DFT results

a shorted capacitor of monoclinic (P21/c) HfO2 (001) between Si-ended CoSi2(001) electrodes, 8 cation planes thick, clamped to the polar phase's lattice, twofold axis a along the polar phase's long axis, fluorite-type CoSi2 strained to fit the film, abrupt single-domain model
functional: PBEsol with a finer k-mesh on r²SCAN+rVV10 geometries
remark: not checked against measurements; the electrode is strained by up to 5.6%
energy difference ΔE with respect to the equivalent polar-film capacitor: -36 meV per formula unit

shorted capacitor of monoclinic (P21/c) ZrO2 (001) between Si-ended CoSi2(001) electrodes, 8 cation planes thick, clamped to the polar phase's lattice, twofold axis a along the polar phase's long axis, fluorite-type CoSi2 strained to fit the film, abrupt single-domain model
functional: PBEsol on r²SCAN+rVV10 geometries
remark: not checked against measurements
energy difference ΔE with respect to the equivalent polar-film capacitor: -31 meV per formula unit
part of the energy relative to the polar capacitor that comes from the two interfaces and the field: 0.14 J/m²

shorted capacitor of monoclinic (P21/c) Hf0.5Zr0.5O2 (001) between Si-ended CoSi2(001) electrodes, 8 cation planes thick, ordered alloy, clamped to the polar phase's lattice, twofold axis a along the polar phase's long axis, fluorite-type CoSi2 strained to fit the film, abrupt single-domain model
functional: RPBE on r²SCAN+rVV10 geometries
remark: not checked against measurements; the electrode is strained by up to 5.1%
energy difference ΔE with respect to the equivalent polar-film capacitor: -71 meV per formula unit
part of the energy relative to the polar capacitor that comes from the two interfaces and the field: 0.03 J/m²

short-circuited capacitor of (100)-oriented tetragonal Hf<sub>0.5</sub>Zr<sub>0.5</sub>O<sub>2</sub> (space group P42/nmc) with (110)-oriented molybdenum electrodes, 8 cation planes thick, ordered alloy, clamped to the polar phase's lattice, pseudocubic indices, fourfold axis in the plane along the polar phase's long axis, bcc Mo strained to fit the film, abrupt single-domain model
functional: PBEsol with a finer k-mesh on r²SCAN+rVV10 geometries
remark: not checked against measurements
energy difference ΔE with respect to the equivalent polar-film capacitor: 43 meV per formula unit

(001) slab of Hf<sub>0.5</sub>Zr<sub>0.5</sub>O<sub>2</sub> in the monoclinic P21/c phase between shorted Ru(0001) capacitor plates, 8 cation planes thick, ordered alloy, clamped to the polar phase's lattice, twofold axis a along the polar phase's long axis, hcp Ru strained to fit the film, abrupt single-domain model
functional: r²SCAN+rVV10
remark: not checked against measurements; the electrode is strained by up to 5.9%
energy difference ΔE with respect to the equivalent polar-film capacitor: -15 meV per formula unit
part of the energy relative to the polar capacitor that comes from the two interfaces and the field: 0.19 J/m²

metal–insulator–metal stack (P42/nmc ZrO<sub>2</sub> (100) film, TiN (111) electrodes with Ti termination, short-circuited), 8 cation planes thick, clamped to the polar phase's lattice, pseudocubic indices, fourfold axis in the plane along the polar phase's long axis, rock-salt TiN strained to fit the film, abrupt single-domain model
functional: RPBE on r²SCAN+rVV10 geometries
remark: not checked against measurements
energy difference ΔE with respect to the equivalent polar-film capacitor: 8 meV per formula unit

shorted capacitor of monoclinic (P21/c) HfO2 (001) between Ti-ended TiN(111) electrodes, 8 cation planes thick, clamped to the polar phase's lattice, twofold axis a along the polar phase's long axis, rock-salt TiN strained to fit the film, abrupt single-domain model
functional: PBEsol with a finer k-mesh on r²SCAN+rVV10 geometries
remark: not checked against measurements
energy difference ΔE with respect to the equivalent polar-film capacitor: -14 meV per formula unit

(001) slab of HfO<sub>2</sub> in the monoclinic P21/c phase between shorted W(110) capacitor plates, 8 cation planes thick, clamped to the polar phase's lattice, twofold axis a along the polar phase's long axis, bcc W strained to fit the film, abrupt single-domain model
functional: PBEsol with a finer k-mesh on r²SCAN+rVV10 geometries
remark: not checked against measurements
energy difference ΔE with respect to the equivalent polar-film capacitor: -10 meV per formula unit

metal–insulator–metal stack (P42/nmc Hf<sub>0.5</sub>Zr<sub>0.5</sub>O<sub>2</sub> (100) film, TiN (111) electrodes with Ti termination, short-circuited), 8 cation planes thick, ordered alloy, clamped to the polar phase's lattice, pseudocubic indices, fourfold axis in the plane along the polar phase's long axis, rock-salt TiN strained to fit the film, abrupt single-domain model
functional: spin-polarized r²SCAN+rVV10 on geometries relaxed without spin
remark: not checked against measurements; the reference film became distorted at an interface
energy difference ΔE with respect to the equivalent polar-film capacitor: 29 meV per formula unit